First-principles data

tetragonal ordered Mg0.5Hg0.25Zn0.25O (space group P4mm, #99), sheared by +2.4% between the [110] and [001] axes by PET-MAD-S 1.6 (machine-learned potential) => ΔE vs. the undeformed cell 0.864 meV atom⁻¹, shearing stress 0.985 GPa
monoclinic ordered Cd0.5Zn0.5WO4 (space group P2, #3), +1.6% [001] uniaxial strain, lateral dimensions fixed by PBE => ΔE vs. the undeformed cell 2.058 meV atom⁻¹, axial stress under uniaxial loading (tensile positive) 3.634 GPa
AlN, +2.4% isotropic strain within the (0001) plane by MEAM (force field) => ΔE vs. the undeformed cell 11.70 meV atom⁻¹, mean biaxial stress (tension positive) 6.755 GPa
monoclinic HfTi2VO8 (space group Pm, #6), +2.4% [100] uniaxial strain, lateral dimensions fixed by PET-OMat-S+D3(BJ) (machine-learned potential) => ΔE vs. the undeformed cell 5.166 meV atom⁻¹, axial stress under uniaxial loading (tensile positive) 6.137 GPa
trigonal ordered AlTe0.25Se0.5S0.25 (space group P3m1, #156), sheared by +1.5% between the [1-100] and [0001] axes by r2SCAN+rVV10 => ΔE vs. the undeformed cell 0.147 meV atom⁻¹, shearing stress 0.123 GPa
alpha-quartz GeO2 (space group P3121, #152), under uniaxial strain of +0.75% in the [11-20] direction by MACE-MPA-0 (machine-learned potential) => ΔE vs. the undeformed cell 0.127 meV atom⁻¹, axial stress under uniaxial loading (tensile positive) 0.375 GPa
Au5CuSn6 (space group P-3m1), +1.6% biaxial strain in the (0001) plane, other dimensions held by SevenNet-l3i5 (machine-learned potential) => ΔE vs. the undeformed cell 5.262 meV atom⁻¹, mean biaxial stress (tension positive) 2.181 GPa
tetragonal BaPbZr2O6 (space group P4/mmm, #123), +0.5% isotropic strain within the (001) plane by PET-OMAD-S (machine-learned potential) => ΔE vs. the undeformed cell 0.764 meV atom⁻¹, mean biaxial stress (tension positive) 1.682 GPa
hexagonal LuLaRu6Si4 (space group P6/mmm, #191), under biaxial strain of -3% in the (0001) plane, other dimensions fixed by PET-OMAD-S (machine-learned potential) => ΔE vs. the undeformed cell 37.22 meV atom⁻¹, mean biaxial stress (tension positive) -13.49 GPa
WMo3O12 (space group Pm), +2% uniaxial strain along [100] by rVV10 => ΔE vs. the undeformed cell 2.244 meV atom⁻¹, axial stress under uniaxial loading (tensile positive) 2.602 GPa
Co3Ni4Cu3 (space group P3m1), +2% biaxial strain in the (0001) plane by MACE-MPA-0 (machine-learned potential) => ΔE vs. the undeformed cell 9.843 meV atom⁻¹, mean biaxial stress (tension positive) 6.683 GPa
monoclinic ZrGe2SiO8 (space group C2, #5), -3% isotropic strain within the (001) plane by PBEsol => ΔE vs. the undeformed cell 2.806 meV atom⁻¹, mean biaxial stress (tension positive) -0.568 GPa